crystal; space group; system; functional; remark; result
A15 V3Pt; Pm-3n; +0.75% uniaxial strain along [110]; r²SCAN; without LO-TO splitting; highest phonon wavenumber at q = 0 (without LO–TO splitting) 272 cm-1
trigonal YHfSbO6; P312, trigonal; -; GGA-PBEsol; -; electron effective mass m* 0.46 m_0
rhombohedral ordered Mg0.25Zn0.75Se; R3m, rhombohedral; lattice fixed to that of CdZn3Se4; PET-OMat-S (machine-learned potential); -; softest optical mode frequency at q = 0 (negative if unstable) 40.69 cm-1
monoclinic Cd4Zn2Se3STe2; C2, monoclinic; -; r²SCAN; -; formation energy per atom -0.69 eV atom⁻¹